Computed values

r2SCAN+rVV10 gives monoclinic In$_2$CrZr$_2$Se$_6$ (No. 12) a formation energy relative to the convex hull of 59 meV/atom, a cohesive energy of the solid of 4.43 eV atom⁻¹ and a ρ of 5.47 g cm⁻³.

DFT (r2SCAN) gives tetragonal Sc$_5$Ni$_2$Sb (No. 140) (remark: metallic, and in good metals electrons carry most of the heat) a B/G ratio of 3.29, a longitudinal wave velocity of 4.81 km/s, a shear-wave speed c$_s$ of 2.24 km/s, an average elastic wave velocity v$_m$ of 2.52 km/s, a Debye temperature of 277 K and a minimum phonon thermal conductivity of 0.70 W/mK.